Task: estimate the DFT-r2SCAN result for K7Na (Fm-3m).
Answer: formation energy 0.0 eV/atom

Q: What does r²SCAN+D4 give for V2O5 (C2/m, #12)?
A: The formation energy is -2.5 eV/atom.
Measurements on V2O5 (Pmmn) find a formation enthalpy of -373 kcal/mol (298 K).

Task: estimate the DFT-r2SCAN result for Fe6Co5Si (Imm2).
Answer: formation energy -0.2 eV/atom

Task: estimate the DFT-HSE06 result for InGaSb2 (I-42d, #122).
Answer: formation energy -0.2 eV/atom

Q: What does DFT-r2SCAN give for Na2ZnSnO4 (Pc)?
A: The formation energy is -1.7 eV/atom.

Task: estimate the DFT-r2SCAN result for WPtAg (P4/nmm, #129).
Answer: formation energy -0.1 eV/atom

Task: estimate the HSE06+D3 result for LiCdZnInS4 (P2/m).
Answer: formation energy -0.9 eV/atom

Task: estimate the r²SCANh result for AlAs.
Answer: formation energy -0.7 eV/atom
In the lab, AlAs (F-43m) shows a formation enthalpy of -27.8 kcal/mol (298 K).